0.25 ML O(fcc)/Ir(111)-(2×2), surface Ir atom (bonded to H and 9 Ir, and to B of the adsorbate; 1.1 Å below the adsorbate-free surface's top heavy atom) beside reacted B2H6 (split into B2H4 (on Ir and O) and 2 × H (on Ir)), adsorbed at a surface density of 0.98 × 10¹⁴ per cm²; r²SCAN ΔSCF on r²SCAN+rVV10 geometries (remark: its lab check passed, but had no case like this; other products may be lower); BE(Ir 4f7/2) relative to the Fermi edge with single-line experimental calibration: 60.50 eV; Ir 4f7/2 core-level shift with respect to the substrate line: -0.31 eV; Ir 4f7/2 initial-state shift vs. the substrate line: -0.51 eV; Ir 4f7/2 core-level shift from the substrate line (final-state part only): 0.20 eV